Simulation summary

Hf₀.₅Zr₀.₅O₂ on Si(001) with an interfacial SiO₂ layer, Hf atom (bonded to 1 H at 2.00 Å and 6 O at 2.06 to 2.28 Å; bonded to the added H; 4.8 Å into the amorphous Hf0.5Zr0.5O2 from the SiO2/Hf0.5Zr0.5O2 interface nearest the channel's upper face) at interstitial H (charge -1; 4.4 Å into the amorphous Hf0.5Zr0.5O2 from the SiO2/Hf0.5Zr0.5O2 interface nearest the channel's lower face) in a stack by r2SCAN ΔSCF on HSE06 geometries (remark: atoms' shifts narrowly missed their lab check; one small model of the interface; includes a wider rearrangement of the stack; a final state kept from drawing electrons into an empty level; the frozen core made Hf's shifts 21% too large in test molecules; not converged with the cell's size) -> EB − ⟨EB⟩ for Hf 4f (average taken inside the amorphous Hf₀.₅Zr₀.₅O₂ without the defect) -0.18 eV
luzonite Ga₀.₇₅Al₀.₂₅As, Cr substitutional on Ga (Cr_{Ga}), ordered alloy, under the most favorable growth conditions for the defect, Δμ_Cr = -0.75 eV and Δμ_Ga = -0.86 eV relative to the elemental phases by r2SCAN with HSE06 band edges (remark: not checked against measurements) -> defect formation energy ΔHD,q (q = +1, EF = EV) 1.06 eV, defect formation energy ΔHD,q (q = 0, EF = EV) 1.43 eV, defect formation energy ΔHD,q (q = -1, EF = EV) 2.33 eV, defect formation energy ΔHD,q (q = -2, EF = EV) 3.93 eV, formation energy (EF = Eg/2) 1.43 eV
low-density amorphous InGaZnO₄ (5.53 g/cm³), In atom (bonded to 4 O; to 5 O without the defect; 2.79 Å from the defect) at an O vacancy holding two H (charge 0; as two H on metals; the missing O was bonded to 3 In and 1 Ga; nearest metals Ga at 1.9 Å, In at 2.3 Å, In at 2.4 Å, In at 2.8 Å and Zn at 3.3 Å) by DFT (r2SCAN) (remark: not checked against measurements; a learned potential made the glass; includes a lasting rearrangement of the glass; with the core hole its sign may differ) -> initial-state ΔBE(In 1s) vs. the In mean in the defect-free film 0.22 eV, initial-state In 1s core-level shift (CLS) from the same atom's binding energy in the pristine structure 0.10 eV
Ge(100)-2×1 saturated with one SH and one H per dimer (SH groups aligned on one side of the row), band of the Ge-S stretch of S bonded to Ge and Hf (mixed with the Hf-S stretch of S bonded to Ge and Hf; one mode per cell) at the reacting site after the step S-H* + HfCl4 → S-HfCl3* + HCl, 1.3 nm² surface cell by rev-vdW-DF2 (remark: the product may have lower forms) -> harmonic vibrational frequency 355 cm-1
gas-phase proton-transfer reaction SiH₃N(CH₃)₂ + CH₃CH(CH₃)OH → SiH₃OCH(CH₃)₂ + HN(CH₃)₂ by CCSD(T)//ωB97X-D3(BJ) (remark: the same calculation in ωB97M-V missed its lab check on activation energies) -> enthalpy barrier at 298 K with respect to the free reactants on the singlet potential energy surface 53.2 kJ mol⁻¹
interstitial H near the interface of HfO2 on Ge(001), 7.0 Å into the Ge from interface 1, the upper (001) face of Ge against HfO2, bonded to 2 Ge at charge +1, bonded to 1 Ge at charge -1 by HISS (remark: one site in one model; shallow levels aren't counted) -> most stable defect charge state with the Fermi energy at the top of the germanium valence band 1 e, stable charge state at the Ge CBM -1 e
the reaction Ru(CO)4* → Ru(CO)3* + CO* on Ru/Si-terminated CsCl-type RuSi(110) precovered with 4.1 CO per nm², 0.97 nm² cell by r2SCAN+rVV10//rev-vdW-DF2 (remark: the same calculation in rev-vdW-DF2 missed its lab check on clean surfaces' barriers; the barrier may be too high, as the path starts above the reactants' lowest state; the saddle has no imaginary mode on a rigid slab; the clean surface's value is doubtful) -> transition-state energy relative to that on the clean surface, both referenced to the gas phase 0.07 eV
first transition state for Si-N bond cleavage by H₃PO₄ with H₃O⁺ in the SiCN cluster model Si(CH₃)(OH)₂-NHSiH₃ in water, 3 further explicit waters, etchant at 1 mol/L, its parts already together, associative path; at this point: Si-O forms by ωB97M-V/SMD//B3LYP-D4 -> Wiberg bond index of the Si–N bond to the leaving group 0.53, q_IAO(central Si) 1.77 e, leaving-nitrogen IAO charge -0.93 e, WBI of the forming Si–O bond 0.15
cubic CoFe (space group Pm-3m), under uniaxial tension along [111], all other stress components relaxed by DFT (r2SCAN) (remark: past the first instability in PBEsol) -> true stress in tension at 35% strain 30.5 GPa
amorphous SiO₂ film surface carrying 4.1 fluorine atoms per nm², ligand transfer F* + AlH(CH3)2 → H* + AlF(CH3)2, which hands H to a top Si atom (originally bonded to 3 O and 1 F), 1.45 nm² supercell by ωB97M-V//r2SCAN+rVV10 (remark: not checked against measurements; one patch of a glass that a learned potential made; the surface is metastable, as it has a lower form) -> adsorption energy of the reactant in the initial state, negative when bound -0.70 eV, ΔE (separated reactants → separated products) -0.51 eV, energy of the adsorbed product state with respect to the separated reactants -0.76 eV, product desorption energy 0.25 eV
WS₂, recoil event initiated on the sulfur sublattice, 2H polytype, 3-fold W-coordinated, 150-atom supercell at 0 K, r2SCAN+rVV10 lattice constants, recoil along [-1 0.04 0.96 0.42], 4° from the nearest bond direction, impact parameter 0.2 Å to the W atom 2.4 Å ahead, single trajectory at a 17.2 eV recoil by r2SCAN molecular dynamics -> PKA displacement at t = 39.36 fs 0.92 Å, PKA displacement at t = 58.39 fs 1.89 Å, PKA displacement at t = 87.58 fs 2.74 Å, PKA displacement at t = 135.36 fs 3.27 Å, PKA displacement at t = 196.19 fs 4.58 Å, PKA displacement at t = 297.05 fs 4.85 Å
formation of W(OH)BrF₄ from WOF₄ and HBr via gas-phase addition by PW6B95-D3(BJ)//ωB97X-D3(BJ) (remark: not checked against measurements) -> enthalpy barrier at 298 K with respect to the free reactants on the singlet potential energy surface 79.4 kJ mol⁻¹